r2SCAN gives hexagonal elemental silicon (Si) (P63/mmc, no. 194) (hexagonal-diamond structure, in tension along [10-10], other stresses relaxed) (remark: not checked against measurements) an engineering tensile strain at peak stress of 22.5 %.
rev-vdW-DF2 predicts that the elementary step Ti(CH2)Cl3* → TiCl3* + CH2* on Ti5Si3(0001) with mixed Si/Ti termination (remark: this method puts whole depositions too far uphill; the program warned about an electronic state) has a ΔE_rxn (species adsorbed separately) of -1.33 eV.
ωB97M-V//ωB97X-D3(BJ) predicts that the gas-phase dissociation TiCl3(Me-amd)⁺ → TiCl3⁺ + Me-amd (Me-amd: N,N'-dimethylacetamidinato) (remark: not checked against measurements) has a D(0 K) of 4.34 eV.
HISS gives an N vacancy with added OH near the interface of Al2O3 on GaN(0001) (1.5 Å into the GaN from interface 1, the Ga face, (0001), of GaN against Al2O3) (remark: one site in one model; the passivant doesn't stay bonded at the defect; the same calculation in HSE06 missed its lab check) an ε(+2/0) − E_VBM, GaN of 2.51 eV.
G0W0@ωB97X-D3(BJ)//ωB97X-D3(BJ) predicts that gaseous GeCl4(py) (name: tetrachloro(pyridine)germanium) has a BE of occupied level 1 (levels counted from the highest, degeneracies grouped) of 10.4 eV, a BE of occupied level 2 (levels counted from the highest, degeneracies grouped) of 10.8 eV, a BE of occupied level 3 (levels counted from the highest, degeneracies grouped) of 11.1 eV, a BE of occupied level 4 (levels counted from the highest, degeneracies grouped) of 11.2 eV, a BE of occupied level 5 (levels counted from the highest, degeneracies grouped) of 11.3 eV and a BE of occupied level 6 (levels counted from the highest, degeneracies grouped) of 11.7 eV.
PBEsol on HSE06 geometries predicts that a Si–As defect pair (Si_C–As_Si) in 4H-carborundum (4H polytype, charge 0, spin 1/2, on the hexagonal site of C and the quasi-cubic site of Si, about Cs symmetry, nucleus: C with 4 Si at 1.89 Å, 3.56 Å from the atom with the most spin, mean of 2 alike) (remark: this charge is never the stable one) has an A_iso(¹³C) of 30.4 MHz, a ¹³C anisotropic hyperfine parameter b (A∥ = a + 2b) of 0.15 MHz and a Voronoi atomic spin population ρ of 0.007 electrons.
PBEsol ΔSCF on r2SCAN+rVV10 geometries predicts that a C atom (in C6H6N; bonded to N and 2 C) of reacted aniline (split into C6H6N (on Si) and H (on N)) on bare β-Si3N4(10-10) (coverage 0.76 per nm²) (remark: not checked against measurements; other products may be lower; less sure, as electrons probably drifted into a level that the hole pulls down) has a C 1s CLS (ref. C bonded to N and 2 C in gaseous aniline) of 0.88 eV.
HISS predicts that an O vacancy with added F near the interface of Al2O3 on Al0.25Ga0.75N(0001) (1.1 Å into the amorphous Al2O3 from interface 2, the N face, (000-1), of Al0.25Ga0.75N against Al2O3) (remark: one site in one model; the defect moves or rebonds away from this site; not checked against measurements) has an energy of reaction for passivation, with the atomic chemical potential fixed by F2 molecules and EF at the centre of the Al0.25Ga0.75N band gap (negative if energy is released) of -6.35 eV and a reaction energy of passivation by HF with 1/2 H2 released (negative if exothermic), EF at mid-gap of Al0.25Ga0.75N of -3.31 eV.
r2SCAN with HSE06 band edges predicts that Mo incorporated on the Al sublattice (Mo_Al) in cubic ordered Ga0.75Al0.25P (P-43m, no. 215) (alloy with ordered site occupancies) has a maximum stable charge state, q_max of 1 e and a minimum stable charge state of -1 e.
r2SCAN+rVV10 predicts that the ligand transfer F* + CF3COOH → CF3COO* + HF, which hands CF3COO to a top La atom (originally bonded to 9 F) on (0001)-oriented LaF3 surface (1.33 nm² slab cell) (remark: the saddle covers only part of the step; the saddle may be that of another motion) has a ΔZPE of activation from the adsorbed state of -0.04 eV and a ZPE correction to ETS (referenced to separated reactants) of -0.01 eV.
rev-vdW-DF2 predicts that lone vanadium adatom on suspended monolayer 1H-TaS2 with one oxygen dopant replacing an S atom of the upper face (remark: not checked against measurements) has a penetration barrier from above, relative to the landing site of 2.71 eV and a ΔE‡ for upward passage through the sheet, relative to the landing site on the lower face of 2.50 eV.
DD-PBE0 on HSE06 geometries gives a Mg–C defect pair (Mg_Zr–C_O) in monoclinic zirconium oxide (P21/c, no. 14) (charge +1, spin 1/2, on the O site with 3 Zr at a mean 2.09 Å, about C1 symmetry, nucleus: Mg with 4 O at 1.95 to 2.05 Å and 1 C at 2.10 Å, part of the defect, 2.1 Å from the atom with the most spin) (remark: this charge is never the stable one) a Voronoi atomic spin population ρ of 0.078 electrons.
r2SCAN gives an O atom (bonded to 2 Ga and 1 Zn; 3.04 Å from the defect) (the lower in coupling of 2 such) at an O vacancy with one H 2.9 Å away (charge -1; as H on metal; the missing O was bonded to 3 Ga; the metals nearest to the vacant site are Ga at 1.5 Å, Ga at 1.6 Å, Ga at 2.1 Å, Ga at 3.1 Å and Ga at 3.5 Å) in amorphous Ga-Zn-O with Ga:Zn = 5:1 (remark: such values missed their lab check; a learned potential made the glass; metals trap two of the electrons) a ¹⁷O QCC (C_Q) of 5.54 MHz and an EFG tensor asymmetry of 0.57.
HSE06 on r2SCAN geometries predicts that an O atom (bonded to 3 Ga and 1 Zn; 2.93 Å from the defect) at an O vacancy (charge +2; the missing O was bonded to 3 Ga; nearest metals Ga at 2.3 Å, Ga at 2.4 Å, Ga at 2.7 Å, Zn at 2.9 Å and Ga at 3.1 Å) in amorphous Ga-Zn oxide (Ga:Zn = 2:1) (remark: such values missed their lab check; a learned potential made the glass; includes a lasting rearrangement of the glass) has a ¹⁷O QCC (C_Q) of 4.61 MHz.
r2SCAN+rVV10//rev-vdW-DF2 gives CH2C(CH)N* on Al/Cu-terminated η2-CuAl(001), Miller indices in the b < c < a setting (remark: the same calculation in rev-vdW-DF2 missed its lab check; the surface itself rearranges) a reaction energy to form it from the gases CH4, NH3 and H2 of 4.18 eV.
DD-PBE0 on HSE06 geometries gives Ir incorporated on the Ge sublattice (Ir_Ge) in tetragonal germanium oxide (charge 0, spin 1/2, about D2h symmetry, nucleus: O with 3 Ge at 1.88 to 1.91 Å, 3.93 Å from the atom with the most spin, mean of 8 alike) a ¹⁷O isotropic hyperfine coupling constant of -0.82 MHz, an electron–nuclear dipolar coupling constant T for ¹⁷O (A∥ = A_iso + 2T) of -0.48 MHz, an oxygen-17 quadrupole coupling constant (QCC) of 7.99 MHz and a Voronoi atomic spin population ρ of 0.002 electrons.
ωB97M-V/SMD//B3LYP-D4 gives the aqueous ZrF3-OZr(OH)3 + H3PO4 reaction (Zr–O cleavage, ZrO2 cluster model) (pathway other than the lowest located, new ligand first coordinates at the metal center, 3 additional waters treated explicitly, 1 molar etchant) (remark: this method missed its lab check; the metal has fewer neighbors than in many solids, so may react far more easily than its film; the metal may hold too few waters; ωB97M-V's barriers on metals are below measured ones; forms with a further bridge, which can be much lower, were left out) an effective activation Gibbs energy at 25 °C (maximum rise above the lowest preceding minimum, reactants included) of 46.6 kJ/mol.
HSE06 predicts that an adatom of Ni on free-standing monolayer GaTe (remark: the same atoms are lower as another defect; not checked against measurements) has a binding energy of the free neutral atom to the sheet (positive if bound) of 1.86 eV.
r2SCAN on HSE06 geometries gives a Cd–Ca defect pair (Cd_Ga–Ca_Ga) in gallium mononitride (GaN) (charge +1, spin 3/2, about C1 symmetry, nucleus: Cd with 4 N at 2.12 to 2.17 Å, part of the defect, 4.01 Å from the atom with the most spin) (remark: a state with opposed spins is lower; the ground state is unsure) a Voronoi atomic spin population ρ of 0.060 electrons.
r2SCAN+rVV10 predicts that a HfSe2 monolayer capped by SnSSe (Se-Sn-S from the bottom), with the cap layer shifted 5/12 of the long in-plane cell diagonal from AbC CaB stacking (stacking written bottom to top (capitals = anions), both layers on one strained lattice, AbC AbC at 1/3) (remark: not checked against measurements) has a stacking energy relative to AbC AbC of 9.91 meV per unit cell, an interlayer gap Δz between the interfacial atomic planes of 3.217 Å and a Δφ (electrostatic potential in vacuum, above minus below) of -300.9 mV.
HISS predicts that interstitial In near the interface of amorphous Al2O3 on amorphous InGaZn4O7 (4.7 Å into the amorphous InGaZn4O7 from interface 2, bonded to 5 O at charge +3) (remark: one site in one model; shallow levels aren't counted; includes a wider rearrangement of the stack; the defect moves or rebonds away from this site) has a charge state stable throughout the band gap of amorphous InGaZn4O7 of 3 e.
r2SCAN+rVV10 gives an m-ZrO2 (-111) slab in vacuum (P21/c, 6 cation layers) (2 H2O per face per 44 Å² cell, with 2 La substituting Zr and 1 O vacancy in the same cell, dopants in the first cation layer) (remark: not checked against measurements; includes a lasting rearrangement of the host) a dopant solution energy (source: hexagonal La2O3, sink: monoclinic ZrO2) of -0.207 eV per La.
ωB97M-V/SMD//B3LYP-D4 gives the third transition state in the aqueous oxidation of the Si-Si bond of SiF3-SiH3 (a cluster model of silicon) by H2O2 with F⁻ (3 further explicit waters, etchant at 1 mol/L, its parts already together, multistep oxidation; at this point: Si-O forms, Si-Si breaks, O-O breaks and H transfer) a Si–Si(leaving group) Wiberg bond index of 0.64, an IAO-derived charge of the silicon center of 1.72 e and an IAO-derived partial atomic charge on the Si being displaced of 0.26 e.
PBEsol gives the band of the C-H stretch of CH bonded to two C, Ir and Pt (2 modes per cell) at the reacting site after the step Pt(MeCp)Me3 → C9H15Pt* + H* (Pt(MeCp)Me3 dissociates at a C-H bond of the ring's methyl) on bare Ir(111) surface (1.0 nm² per periodic cell) (remark: such values missed their lab check in r2SCAN+rVV10; the product may have lower forms) an ω_harm (intensity-weighted mean) of 3086 cm^-1.
rev-vdW-DF2 gives CH3NC(CH)N adsorbed on Al/Cu-terminated θ-CuAl2(101) an adsorbate net charge from Bader charge analysis of -2.95 e, a work function change upon adsorption at one adsorbate per 1.41 nm² of -0.34 eV and a highest-frequency harmonic mode of the adsorbate of 3047 cm^-1.
r2SCAN gives substitutional Ru (Ni site) at the (111) twin boundary of NiSi in the MnP structure (with 2.63 solute atoms per square nanometre) a min. Ru-Si interatomic distance, d_min of 2.39 Å, a min. Ru-Ni interatomic distance, d_min of 2.73 Å, a Bader partial charge on the Ru solute of -0.76 e and an expansion normal to the boundary relative to the clean boundary of 0.01 Å.
RPBE//rev-vdW-DF2 gives CH3OH adsorbed on Al/Ru-terminated RuAl(110) (remark: the same calculation in rev-vdW-DF2 missed its lab check) a ΔE_ads (negative for stable adsorption) of -0.16 eV and a reaction energy to form it from the gases CH4, H2O and H2 of 1.13 eV.
RPBE on r2SCAN+rVV10 geometries gives an MFM capacitor at V = 0 (film: Pca21 Hf0.5Zr0.5O2 (001), both electrodes: IrO2 (100) with O termination) (8 cation planes thick, ordered alloy, rutile IrO2 strained to fit the film, abrupt single-domain model, polarization counted from cubic fluorite, with 1 O removed for each outermost cation at its top interface, polarized toward the top interface) (remark: not checked against measurements; some inner layers became tetragonal or distorted; an electrode reconstructed; the reference film became distorted at an interface; includes any change in the interface's reconstruction) an energy of the oxygen-poor interface relative to the stoichiometric one (uncorrected, chemical potential set by O2 at 0 K) of 2.95 eV per O removed.
r2SCAN+rVV10 gives the reaction Si-C + H2S → Si-SH + H-C of one molecule with one Si-C bond in a-SiOCN (11 at.% H, Si40O40N18C10H14 supercell) (at one 1.88 Å bond picked as typical, with the attacked Si bonded to 2 O, 1 N and 1 C, and the leaving C to 4 Si at angles of 105°, 111° and 122° to the bond, in the product) (remark: the glass is a bond-switching model) a net Bader charge of the silicon atom under attack of 3.04 e, a leaving C Bader charge of -2.13 e, a q_Bader(S of the molecule) of -0.61 e and a transferred-H Bader charge of 0.07 e.
ωB97M-V//ωB97X-D3(BJ) predicts that the gas-phase dissociative electron attachment e⁻ + SbMe2(NEtMe) → SbMe(NEtMe) + CH3⁻ (remark: not checked against measurements) has a thermochemical onset at 0 K of 2.40 eV.
dielectric-dependent r2SCAN hybrid on r2SCAN geometries gives a C vacancy in the core of the 30° partial dislocation of Shockley type in cubic carbon (C) (Fd-3m, no. 227) (Burgers vector 1/6⟨112⟩, line along ⟨110⟩, glide plane (111), core structure: glide set, with its core atoms paired along the line, one defect per 10.1 Å of line) (remark: the same calculation in r2SCAN missed its lab check in Si) a defect–dislocation binding energy for q = -1, positive for attraction of 2.22 eV.
BEEF-vdW on rev-vdW-DF2 geometries gives an ordered monolayer of the thiol C7H8S (R-SH → RS* + ½ H2, R = benzyl) on pristine Pt(111) (coverage 5 molecules nm⁻², 2 per surface cell) (remark: this kind of calculation missed its lab check; such changes were mostly too negative) a work function change upon coating of -2.11 eV.